Computed values

| Compound | Space group | System | Method | Result |
|---|---|---|---|---|
| α-quartz GeO₂ | #152 | aluminum-on-germanium substitution (AlGe) | DD-RSH-CAM | distance from the Al atom to its nearest neighbour, O (charge +3) 1.67 Å; displacement of the Al atom from the lattice site (charge +3) 2.10 Å; distance from the Al atom to its nearest neighbour, O (charge 0) 1.68 Å; displacement of the Al atom from the lattice site (charge 0) 0.21 Å; distance from the Al atom to its nearest neighbour, O (charge -1) 1.72 Å; displacement of the Al atom from the lattice site (charge -1) 0.03 Å |
| ceria (CeO₂) | #225 | aluminum-on-cerium substitution (AlCe) | HSE06 | distance from the Al atom to its nearest neighbour, O (charge +3) 1.84 Å; displacement of the Al atom from the lattice site (charge +3) 0.97 Å; distance from the Al atom to its nearest neighbour, O (charge +2) 1.85 Å; displacement of the Al atom from the lattice site (charge +2) 0.92 Å; distance from the Al atom to its nearest neighbour, O (charge +1) 1.89 Å; displacement of the Al atom from the lattice site (charge +1) 0.77 Å |